DFT results

compound  case  functional  remark  isotropic ¹H hyperfine coupling [MHz]  principal ¹H hyperfine value (smallest in size) [MHz]  principal ¹H hyperfine value (middle in size) [MHz]  principal ¹H hyperfine value (largest in size) [MHz]
amorphous Ga-Zn-O with Ga:Zn = 1:1  H atom (neighbours Zn at 1.67 Å (which has 3 O), Zn at 1.68 Å (3 O); nearest O at 2.52 and 2.65 Å) at an O vacancy holding one H (charge 0; as H on metal; the missing O was bonded to 1 Ga and 3 Zn; nearest metals Zn at 1.7 Å, Zn at 2.0 Å, Ga at 2.2 Å, Zn at 2.7 Å and Zn at 3.0 Å)  r2SCAN meta-GGA  not checked against measurements; a learned potential made the glass; it may ionize in a larger cell; this form is never the stable one in HSE06  29.6  28.2  28.4  32.2
amorphous In-Zn-O with In:Zn = 2:1  H atom (neighbours In at 1.82 Å (which has 4 O), In at 2.01 Å (5 O); nearest O at 2.74 and 2.82 Å) at an O vacancy holding one H (charge 0; as H on metal; the missing O was bonded to 3 In; nearest metals In at 2.1 Å, In at 2.2 Å, In at 2.8 Å, In at 2.9 Å and In at 3.5 Å)  HSE06 on r2SCAN geometries  not checked against measurements; a learned potential made the glass; the structure isn't a minimum in HSE06; this form is never the stable one in HSE06  25.9  22.8  23.3  31.6
amorphous In-Ga-Zn oxide (In:Ga:Zn = 3:1:1)  H atom (neighbours Zn at 1.74 Å (which has 3 O), In at 1.93 Å (5 O); nearest O at 2.46 and 2.49 Å) at an O vacancy holding one H (charge 0; as H on metal; the missing O was bonded to 2 In and 1 Zn; nearest metals In at 1.9 Å, Zn at 2.0 Å, In at 2.5 Å, Ga at 3.3 Å and In at 3.5 Å)  r2SCAN meta-GGA  not checked against measurements; a learned potential made the glass; it may ionize in a larger cell; this form is never the stable one in HSE06  81.2  78.2  78.6  86.6